Simulation summary

crystal & symmetry & functional & calculated electronic band gap [eV] \\
\hline
BaGa2Sb2O7 & R32, #155 & HSE06 & 4.38 \\